DFT results

LDA run on As4In5N(11-20) (#160), d_slab = 4.2 Å finished: ionization energy = 5.37 eV
r2SCAN+rVV10 run on ordered In0.75Ga0.25Te (#6), 2D form, 2-layer-thick film (remark: doubtful) finished: ionization energy = 5.34 eV
PBE run on Rh2S3, (0001) thin film, thickness ≈ 8 Å finished: ionization energy = 5.11 eV
PBEsol run on ordered CdS0.4Se0.2Te0.4(11-20) (#160), d_slab = 4.3 Å finished: ionization energy = 5.67 eV
PBE+D3(BJ) run on GeI2LaY (#160), 2D form, 2-layer-thick film (remark: doubtful) finished: ionization energy = 4.44 eV
PBE run on β-Si3N4 (P63/m), (0001) surface, 5.8 Å film finished: ionization energy = 6.19 eV
PBEsol run on S4SnZr (#10), 2D form, 2-layer-thick film finished: ionization energy = 6.56 eV
HSE06@PBE run on GeHfO4 (P63mc), (10-10) surface, 5.2 Å film finished: ionization energy = 7.02 eV
PBE+D3 run on alpha-quartz GeO2(0001), d_slab = 5.7 Å finished: ionization energy = 8.05 eV
PBE+D3(BJ) run on gray As (#166), 2D form, 2-layer-thick film finished: ionization energy = 4.18 eV
HSEsol run on Pb5SeTe4 (R-3m), (11-20) surface, 9.0 Å film finished: ionization energy = 5.12 eV
r2SCAN+rVV10 run on corundum-type In2O3 (R-3c), (0001) surface, 4.9 Å film finished: ionization energy = 5.82 eV; vs expt.: In2O3 (Ia-3): ionisation energy = 8.15 eV
PBE+D3(BJ) run on InGaSe2 (P-3m1), sheet, 3 layers (remark: doubtful) finished: ionization energy = 5.53 eV
r2SCAN run on zinc-blende BP(110), d_slab = 11.2 Å finished: ionization energy = 5.74 eV
PBEsol run on GaAlAs2 (Cm), (010) surface, 4.0 Å film finished: ionization energy = 5.67 eV
PBE run on ordered In0.5Al0.5N(11-20) (#160), d_slab = 5.0 Å finished: ionization energy = 4.88 eV
PBEsol+D3 run on GaInS3(11-20) (#161), d_slab = 12.7 Å (remark: doubtful: the cells may differ in a second way, such as a distortion that only some of them made, so their differences needn't come from the stated change) finished: ionization energy = 6.48 eV
r2SCAN+D3(BJ) run on HfSn2S5Se (Cm), sheet, 1 layer (remark: doubtful) finished: ionization energy = 6.64 eV
HSE06@PBE run on ZrO2 (P42/nmc), (100) surface, 3.6 Å film finished: ionization energy = 7.41 eV
PBE0@PBE run on ordered ZnS0.5Se0.5(010) (#26), d_slab = 6.7 Å finished: ionization energy = 6.69 eV
PBE0@PBE run on Mg2N2Sr(11-20) (#164), d_slab = 3.6 Å finished: ionization energy = 4.25 eV
WC run on FeB-type LaSi(010), d_slab = 4.0 Å finished: ionization energy = 2.17 eV
PBEsol run on zinc-blende Si0.5Ge0.5(110), d_slab = 15.7 Å, hydrogen termination finished: ionization energy = 4.40 eV
LDA run on CuPt-ordered InGaSb2 (R3m), (11-20) surface, 8.9 Å film finished: ionization energy = 4.71 eV
PBE run on NaNO2 (Imm2), (110) surface, 8.9 Å film finished: ionization energy = 5.61 eV
PBE+D3(BJ) run on Zr2Se3S3 (Pm), sheet, 2 layers (remark: doubtful) finished: ionization energy = 5.21 eV
HSE06 run on SeZn, (110) thin film, thickness ≈ 8 Å finished: ionization energy = 6.33 eV
optB86b-vdW run on Ba2OS(11-20) (#166), d_slab = 4.1 Å finished: ionization energy = 3.96 eV
vdW-DF run on ordered In0.5Ga0.5S (#160), 2D form, 2-layer-thick film (remark: doubtful) finished: ionization energy = 6.04 eV
HSEsol run on AlAs3GaIn(11-20) (#156), d_slab = 6.2 Å finished: ionization energy = 5.57 eV
PBE run on Cd2SeTe (P3m1), (11-20) surface, 6.8 Å film finished: ionization energy = 5.62 eV
PBEsol run on ordered In0.5Al0.5As0.5Sb0.5(11-20) (#156), d_slab = 13.0 Å finished: ionization energy = 4.92 eV